First-principles data

| compound | symmetry | functional | remark | heat of formation [eV per atom] |
|---|---|---|---|---|
| Ru₂WMg | P4/mmm, tetragonal | MS-PBEl | - | -0.11 |
| BeMnGeSiAs₄ | I4̄, tetragonal | PBEsol | - | -0.01 |
| Rb2Ca2H4ClF | I4/mmm | HSE06 | doubtful: it includes the strain energy of another functional's geometry | -1.26 |
| AlTi₂TaB | P4/mmm, tetragonal | r2SCAN+SOC | - | -0.35 |
| PbZn3S2Te2 | R3m | vdW-DF-cx | - | -0.49 |
| TiZrSnS2Se4 | Cm | rVV10 | - | -0.96 |
| Zn₂Cu₂SrBa | P3̄m1, trigonal | LDA | - | -0.10 |
| Al₄La₄SeS | C2/m, monoclinic | PET-MAD-S 1.6 (machine-learned potential) | - | -1.26 |
| HfTiCu | I4mm | MS2 | doubtful: it includes the strain energy of another functional's geometry | -0.14 |
| SnCd₄S₅ | I4/mmm, tetragonal | MS1 | - | -0.45 |
| SnPd₆Ta | P4/mmm, tetragonal | r2SCAN+rVV10 | - | -0.51 |
| LaAgZnIn | F-43m | MACE-MPA-0 (machine-learned potential) | - | -0.39 |